clean (110) surface of molybdenum, MoO2Cl2 adsorbed on a full inhibitor layer of benzotriazole (bound by benzotriazole → C6H5N3*; 2.0 per nm²), less one molecule per cell,, 1.54 nm² supercell, gas pressure 10 Pa / transition-state theory on rev-vdW-DF2//r2SCAN+rVV10 (remark: not checked against measurements; with estimated vibrations) / log10 of the equilibrium fractional coverage by the intact molecule, ignoring reactions (400 °C): 0.0
an adatom of Hf on free-standing monolayer 2H-WSe2 / dielectric-dependent range-separated hybrid r2SCAN (remark: the same atoms are lower as another defect; such values missed their lab check) / transition level above valence band (+1/0): 1.56 eV / transition level below conduction band (+1/0): 1.01 eV / transition level relative to the vacuum level (+1/0): -4.20 eV / transition level above valence band (0/-1): 2.43 eV / transition level below conduction band (0/-1): 0.15 eV / transition level relative to the vacuum level (0/-1): -3.34 eV
the reaction CH2CHCHCCHCH* → CHCHCCHCH* + CH2* on Cu(111) / r2SCAN+rVV10//rev-vdW-DF2 (remark: the same calculation in rev-vdW-DF2 missed its lab check; the saddle has no imaginary mode on a rigid slab) / activation barrier from the adsorbed reactant: 1.45 eV
(0001)-oriented β-Si₃N₄ covered by NH₂ and NH species at respective areal densities of 6.0 and 6.0 per nm², etch step (*N)2(*NH)ZrF + HF(g) + H2O(g) → (*N)2ZrF2···*NH2 + H2O(g) (HF adding across the Zr-N back bond (to *NH), with H2O as the proton's relay; Zr in place of the reacting Si atom; the site also has a dative bond to *NH), simulation cell of 1.50 nm² / transition-state theory on rev-vdW-DF2//r2SCAN+rVV10 (remark: r2SCAN+rVV10 missed its lab check on barriers) / log10 of the rate constant of crossing the barrier in s⁻¹ (from the adsorbed state, 25 °C): 7.1 / log10 of the rate constant of crossing the barrier in s⁻¹ (from the adsorbed state, 250 °C): 9.5 / log10 of the rate constant of crossing the barrier in s⁻¹ (from the adsorbed state, 600 °C): 10.9
free-standing slab model of the anatase (I41/amd) TiO₂ (112) surface containing 6 cation layers, NH₃ coverage of 1 per 29 Å² on each side / r2SCAN+rVV10 (remark: not checked against measurements) / change from the bulk in the spacing between cation layers 1 and 2 (counted from the surface, mean of both faces): -1.8 % / change from the bulk in the spacing between cation layers 2 and 3 (counted from the surface, mean of both faces): -0.2 % / change from the bulk in the spacing between cation layers 3 and 4 (counted from the surface, mean of both faces): -0.5 %
(Be, Zr)-codoped w-GaN with Be on 16.7% and Zr on 16.7% of cation sites, fully relaxed, single Ga₃₂Be₈Zr₈N₄₈ SQS / r2SCAN+rVV10 (remark: this method missed its lab check) / optical permittivity perpendicular to c: 5.92 / optical permittivity along c: 6.06
c-silicon, Sn_Si-N_Si pair, trigonal C_3v center, charge q = +1 / PBEsol at r2SCAN's lattice (remark: may depend on the cell's size and k-points) / mean distance from N to 3 Si neighbours (for the defect's N): 1.947 Å
RhSi [Pnma], Ti on Rh's site / r²SCAN (remark: not checked against measurements) / formation energy relative to that of Ti's most stable site (extreme Rh-rich limit, where a native defect costs no energy): 3.42 eV / formation energy relative to that of Ti's most stable site (extreme Si-rich limit, where a native defect costs no energy): 0.00 eV / formation energy relative to that of Ti's most stable site (chemical potentials midway between their two extremes): 0.32 eV